| Crystal | Symmetry | Case | Method | Remark | Result |
|---|---|---|---|---|---|
| C₂InSiZr₄ | P6̄m2, hexagonal | neutral Vac_Zr (site 2 of 2), relative to the pure elements, supercell of 32 atoms | optPBE-vdW | doubtful: it includes the strain energy of another functional's geometry | formation energy 4.74 eV |
| TiNb$_2$Mo | Fm$\bar{3}$m | - | PBEsol | - | volume 16.5 Å³/atom |
| hexagonal GaTe | P63/mmc | Sn substituting for Te, 1 in 16 | rVV10 | - | density of states within about 0.4 eV of the Fermi level 0.137 states/eV per atom |
| MgY$_2$Ag | Fm$\bar{3}$m | substitutional Pt impurity at the Ag site, substituted fraction x = 1/8 | r2SCAN | - | density of states within about 0.4 eV of the Fermi level 0.820 states/eV per atom |